DFT results

- Sr2RuNbO6 (No. 123): HSE06 net magnetic moment μ 0.12 μ_B/atom